Sn₂Hf₅Te₃Se₉ (Cm, monoclinic) by r2SCAN+rVV10 => density 6.95 g/cm³, energy above competing phases 38 meV/atom, cohesive energy 5.00 eV/atom
β-MnO2 (P42/mnm), element: Mn by PBEsol+U+V (U and V by linear response) => largest moment of an atom by PBEsol+U+V 2.65 μB